| compound | symmetry | system | method | remark | ideal strength in compression (first peak of true stress vs. strain) [GPa] | nominal compressive strain at the stress maximum [%] | normalised ideal strength σid/E |
|---|---|---|---|---|---|---|---|
| Si | Fd-3m | in compression along [100], other stresses relaxed | r²SCAN | not checked against measurements | 13.5 | 22 | 0.100 |